Simulation summary

Calculations on a cubic YSe(100)/cubic AlAs(110) Schottky contact, coincidence cell 2 with r2SCAN+rVV10 with HSE06 band edges (remark: this method failed a lab check: a barrier's change between two metals on one substrate) yield an n-type barrier height of 0.609 eV and a p-type barrier height of 1.37 eV. Calculations on the β-AlGaO3–β-(Al0.75Ga0.25)2O3 heterointerface on a (001) β-(Al0.75Ga0.25)2O3 substrate with a dielectric-dependent hybrid + SOC (remark: this method failed a lab check: barrier for holes) yield a VBM of β-AlGaO3 relative to β-(Al0.75Ga0.25)2O3 of 0.165 eV.